Simulation summary

At the harmonic transition-state theory on optB88-vdW//rev-vdW-DF2 level, Al(CH3)2* → Al(CH3)* + CH3* on Al/Ru-terminated RuAl(110) (remark: the same calculation in rev-vdW-DF2 missed its lab check on barriers; no saddle, as the path falls straight to the products) shows a decadic logarithm of the forward rate coefficient in s⁻¹ at 200 °C of 12.2, a decadic logarithm of the forward rate coefficient in s⁻¹ at 300 °C of 12.2, a decadic logarithm of the forward rate coefficient in s⁻¹ at 400 °C of 12.2 and a log10 of the reverse reaction rate per site in s⁻¹ at unit coverages and 300 °C of 10.9.

At the HSE06 level, a substitutional aluminum impurity at the boron site in hexagonal BN (net spin 1 μB at charge -1 and 0 μB at charge -2) (remark: one charge is never the lowest (negative U); such values missed their lab check) shows a spectral width of the emission at T = 0 K (h⁺ capture, initial q = -2) of 0.60 eV.